Simulation summary

With r²SCAN, we obtain for an O atom (of a hydroxyl; neighbours Ga at 1.84 Å (which has 5 O), Zn at 1.95 Å (4 O); H at 0.962 Å; 0.96 Å from the defect) at interstitial H (charge -1; as a hydroxyl; nearest metals Ga at 2.4 Å, Zn at 2.5 Å, Ga at 2.7 Å, In at 2.9 Å and Zn at 3.0 Å) in InGaZnO₄ (amorphous, low density, 5.53 g/cm³) (remark: such values missed their lab check; a learned potential made the glass; metals trap two of the electrons, and in HSE06 such forms are almost never as stable as charge +1; includes a lasting rearrangement of the glass; the sign means little, as η is near 1) a quadrupole coupling C_Q of ¹⁷O of -6.95 MHz and a field-gradient asymmetry η of 0.86.